[HSE06] Li4PaS4 (No. 12): computed lowest direct bandgap = 2.49 eV
[r2SCAN shifted to the HSE06 gap] La4O7Se3Si2 (No. 141): ordinary index n_o at 589 nm (E ⊥ c) = 2.33, refractive index along the c axis at 589 nm = 2.31
[r2SCAN] CsNp3O9 (P6/mmm): electron effective mass = 2.80 m_0
[r2SCAN] YVFe11 (Imm2): spontaneous magnetization = 1.68 T, spin polarisation P(E_F) = -29 %
[r2SCAN] HoCuP2 (P4/nmm): imaginary part of the interband dielectric function at 3 eV = 11, imaginary part of the interband dielectric function at 5 eV = 8.8
[r2SCAN] Sr3Ag9In2 (Immm): imaginary part of the interband dielectric function at 3 eV = 4.0, imaginary part of the interband dielectric function at 5 eV = 3.6
[r2SCAN+U+rVV10] Cl9KTl3V2 (No. 12): energy separation to the next valence band of the same spin = 0.44 eV
[r2SCAN] InSe2 (No. 63): 5s orbital population per In atom (occupied states) = 1.0, DOS-weighted average of E − E_F over occupied In 5s states = -5.74 eV, 5p orbital population per In atom (occupied states) = 1.6, 4p orbital population per Se atom (occupied states) = 4.4, DOS-weighted average of E − E_F over occupied Se 4p states = -2.52 eV